First-principles data

When MoNi3 intermetallic (Pm-3n, No. 223) is calculated with HSE06, the shear modulus (Hill average) is 66.45 GPa, the Young's modulus (Hill average) is 183.3 GPa, the energy relative to the Pmmn structure is 16.75 meV/atom and the Poisson's ratio (Hill average) is 0.379.

When USn intermetallic (R-3m, No. 166) is calculated with MACE-MPA-0 (machine-learned potential), the shear modulus (Hill average) is 40.00 GPa, the Young's modulus (Hill average) is 104.7 GPa, the Poisson's ratio (Hill average) is 0.309, the longitudinal speed of sound in a polycrystal is 3.412 km/s, the transverse speed of sound in a polycrystal is 1.795 km/s and the elastic Debye temperature is 207.6 K.